formula, system, theory, remark, surface energy [J/m²]
inverse Heusler CoMn2Ge, "(110) surface plane, 6.0 Å slab", DFT (PBEsol), "doubtful: the run may have ended in a false, metastable or unconverged electronic or spin state", 2.4